O6 Sn1 Ti1 Tl4 in P2<sub>1</sub>/c | r2SCAN+U | net moment: 0.00 μB per atom
Pb2 Te5 Tl2 Zr1 in P4<sub>1</sub> | r2SCAN+rVV10 | net moment: 0.00 μB per atom
SnWO4 in Pnna | r2SCAN+U | net moment: 0.00 μB per atom
Ge2 S1 Se1 in R-3m | DFT-HSE06 | net moment: 0.00 μB per atom
Li4Ti4Ni5Ge5 in I-4 | DFT-r2SCAN | net moment: 0.00 μB per atom
H4 Li1 N1 O4 Se1 in Pna2<sub>1</sub> | DFT-r2SCAN | net moment: 0.00 μB per atom
Bi2 Ge1 S4 in R-3m | r2SCAN+rVV10 | net moment: 0.00 μB per atom
Ga1 Os2 Sc1 in Fm-3m | DFT-r2SCAN | net moment: 0.00 μB per atom